{"formula": "polar orthorhombic (Pca21) ZrO2 with Sr on 6.25% of the cation sites and compensating vacancies on 3.12% of the O sites, with the dopants filling adjacent cation planes in turn, normal to the polar phase's c axis", "case": "stress-free, Zr30Sr2O62 cell, single domain, axis 1 the long one and 3 along the polarization as counted from fluorite", "xc": "LDA", "remark": "not checked against measurements", "piezoelectric charge coefficient (d31) [pm/V]": 5.1, "piezoelectric charge coefficient (d32) [pm/V]": -8.5, "piezoelectric charge coefficient (d15) [pm/V]": 1.3, "piezoelectric charge coefficient (d24) [pm/V]": 10.3}
{"formula": "wurtzite Al0.67Sc0.33N with Be on 8.33% of the cation sites and O on 8.33% of the anion sites", "case": "stress-free, one quasi-random Al28Sc16Be4N44O4 cell, single domain", "xc": "PBEsol", "remark": "the same calculation in r2SCAN+rVV10 missed its lab check; uncertain, as one strain is very soft", "piezoelectric charge coefficient (d31) [pm/V]": -9.8, "piezoelectric charge coefficient (d15) [pm/V]": -1.8}
{"formula": "Pca2_1 ZrO2:(La,Ti) with 12.5% La and 6.25% Ti on the cation sublattice and 3.12% charge-compensating V_O on the O sublattice", "case": "stress-free, one quasi-random Zr26La4Ti2O62 cell, single domain, axis 1 the long one and 3 along the polarization as counted from fluorite", "xc": "r2SCAN", "remark": "not checked against measurements; the polar phase is strongly distorted", "piezoelectric charge coefficient (d31) [pm/V]": 8.4, "piezoelectric charge coefficient (d32) [pm/V]": -6.3, "piezoelectric charge coefficient (d15) [pm/V]": 10.8, "piezoelectric charge coefficient (d24) [pm/V]": 49.0}
{"formula": "Sc-substituted polar orthorhombic Hf0.5Zr0.5O2 with Sc on 18.8% of cation sites and 4.69% of the O sites vacant to compensate it", "case": "stress-free, one quasi-random Hf13Zr13Sc6O61 cell, single domain, axis 1 the long one and 3 along the polarization as counted from fluorite", "xc": "r²SCAN+rVV10", "remark": "not checked against measurements; the polar phase is strongly distorted; a more distorted form of the stress-free polar phase is lower; uncertain, as one strain is very soft", "piezoelectric charge coefficient (d31) [pm/V]": 4.7, "piezoelectric charge coefficient (d32) [pm/V]": -3.5, "piezoelectric charge coefficient (d15) [pm/V]": 7.0, "piezoelectric charge coefficient (d24) [pm/V]": 13.9}